Relaxed structures from a DFT study of the gas-phase protolysis Ti(CH3)Cl3 + CH3OH → Ti(CH3O)(CH3)Cl2 + HCl

They can include metastable forms and fragments. Learned potentials proposed many of the starting structures.

A free molecule (2 C, 2 Cl, 6 H, 1 O and 1 Ti atoms, singlet), relaxed in ωB97X-D3(BJ):
12
pbc="F F F"
Ti 0.64 -0.285 0.797
C -0.911 -1.589 0.957
H -0.716 -2.256 1.813
H -1.844 -1.027 1.123
H -0.988 -2.179 0.029
C 0.141 1.639 -1.61
H 0.143 2.66 -1.198
H 0.997 1.517 -2.292
H -0.795 1.473 -2.167
O 0.232 0.704 -0.563
Cl 0.669 0.856 2.681
Cl 2.431 -1.513 0.431
